NbPd2 intermetallic (Immm, orthorhombic)
functional: PET-OMat-S (machine-learned potential)
volume: 16.0 Å³ per atom